{"compound": "Pd6SiAs2", "space_group": "P-62m", "method": "r2SCAN meta-GGA", "L*": 81, "CIELAB a*": -3, "colour coordinate b*": 5, "C* value in CIELAB color space": 6}
{"compound": "Ba2Zn4Ge3Bi", "space_group": "P-4m2", "method": "r2SCAN meta-GGA", "L*": 77, "CIELAB a*": 0.00, "colour coordinate b*": -5, "C* value in CIELAB color space": 5}
{"compound": "Mg2Ni3Ir", "space_group": "R-3m", "method": "r2SCAN meta-GGA", "L*": 84, "CIELAB a*": 0.00, "colour coordinate b*": 3, "C* value in CIELAB color space": 3}
{"compound": "YSc3Ni2", "space_group": "C2/m", "method": "r2SCAN meta-GGA", "L*": 75, "CIELAB a*": 1, "colour coordinate b*": 2, "C* value in CIELAB color space": 2}
{"compound": "Sr2InBiP", "space_group": "P2_1/m", "method": "r2SCAN+rVV10", "L*": 64, "CIELAB a*": 5, "colour coordinate b*": -5, "C* value in CIELAB color space": 7}
{"compound": "NiPd4AlAs", "space_group": "P4/mmm", "method": "r2SCAN meta-GGA", "L*": 83, "CIELAB a*": -1, "colour coordinate b*": 7, "C* value in CIELAB color space": 8}
{"compound": "ZrAu2Zn", "space_group": "Pmmn", "method": "r2SCAN meta-GGA", "L*": 75, "CIELAB a*": 2, "colour coordinate b*": 5, "C* value in CIELAB color space": 5}
{"compound": "Sn3As2Te6", "space_group": "P-3", "method": "r2SCAN+rVV10", "L*": 77, "CIELAB a*": -1, "colour coordinate b*": -3, "C* value in CIELAB color space": 3}
{"compound": "Ba2Pt6GeSi", "space_group": "C2/m", "method": "r2SCAN meta-GGA", "L*": 78, "CIELAB a*": 0.00, "colour coordinate b*": 0.00, "C* value in CIELAB color space": 0.00}
{"compound": "Rh4PdAl5", "space_group": "P4/mmm", "method": "r2SCAN meta-GGA", "L*": 75, "CIELAB a*": 1, "colour coordinate b*": 10, "C* value in CIELAB color space": 11}
{"compound": "Sc3Hf2Cu3", "space_group": "Immm", "method": "r2SCAN meta-GGA", "L*": 75, "CIELAB a*": 0.00, "colour coordinate b*": 6, "C* value in CIELAB color space": 6}
{"compound": "Rh5GaAl4", "space_group": "P4/mmm", "method": "r2SCAN meta-GGA", "L*": 72, "CIELAB a*": 3, "colour coordinate b*": 0.00, "C* value in CIELAB color space": 3}